Simulation summary

1. amorphous In-Ga-Zn oxide (In:Ga:Zn = 2:1:1), In atom (neighbours O at 2.16, 2.16, 2.22 and 2.34 Å; H at 1.74 Å; nearest metal In at 3.15 Å; 1.74 Å from the defect) at an O vacancy holding one H (charge +1; as H on metal; the missing O was bonded to 1 In and 2 Ga; nearest metals In at 1.9 Å, Ga at 2.4 Å, Ga at 2.7 Å, Zn at 3.2 Å and Zn at 3.3 Å): r2SCAN ΔSCF (remark: not checked against measurements; a learned potential made the glass; without the cell's charged background, about 0.2 eV higher per unit of positive charge) XPS chemical shift ΔEb of the In 3d level relative to its mean in the defect-free film 0.03 eV
2. gas-phase reaction Al(CH3)I2 → Al(CH3)I + I: ωB97M-V//PBE0-D3(BJ) (remark: not checked against measurements) ΔrH(298 K) 336.7 kJ mol⁻¹
3. B in place of one Ta atom 4.2 Å below the Si-terminated TaSi2(10-12) surface, B relaxes off the site: rev-vdW-DF2 (remark: this method missed its lab check on pure metals; metastable, as the impurity lies lower away from the site) substitutional impurity formation energy (μ_B set by gaseous BH3 minus 3/2 H2, μ_Ta by bulk solid Ta) 3.61 eV
4. gas-phase reaction B(NEtMe)3 + HF → BF(NEtMe)2 + HNEtMe: PBE0-D3(BJ) (remark: not checked against measurements; the barrier from the reactants' complex may be much higher) single-step enthalpy of the transition state relative to separated reactants at 298 K 44.9 kJ mol⁻¹, S(TS) − ΣS(separated reactants) at 298 K and 1 bar, one step -146 J/(mol K)